First-principles data

formula & space group & system & method & result \\
\hline
ScGaAlN3 & Imm2 & -1% biaxial strain in the (001) plane & PBEsol on HSE06 bands with spin–orbit coupling & directionally averaged electron mobility at room temperature 177.4 cm²/Vs; average electron mobility μ_e parallel to the strain plane at room temperature 128.6 cm²/Vs; electron mobility perpendicular to the strained plane at room temperature 275.0 cm²/Vs; directionally averaged hole mobility at room temperature 125.9 cm²/Vs; average hole mobility in the strained plane at room temperature 147.3 cm²/Vs; μ_h,⊥ (⊥ to strained plane, T = 300 K) 83.13 cm²/Vs \\
Zn2GaPN4 & I-4 & - & optPBE-vdW & V/N 11.0 A^3/atom \\
ordered Cd₀.₅Hg₀.₅S & P3m1 & +1.2% biaxial strain in the (0001) plane & HSE06@PBE & theoretical bandgap energy 1.13 eV \\
BeSe₄Zn₃ & P4̄m2 & - & r²SCAN+D3(BJ) & lowest zone-center optical phonon frequency (negative if imaginary) 63.18 cm-1; ⟨ε_∞⟩ 6.173; n_∞ (orientational average) 2.485; n_e − n_o 0.012 \\